First-principles data

BEEF-vdW (Quantum ESPRESSO, free layers: 2, k points: 12, layers: 4) run on O/Sc(0001) (ε = +2%) finished: O chemisorption energy at 1/4 ML = -6.39 eV, differential O adsorption energy from 1/4 to 1/2 ML = -6.36 eV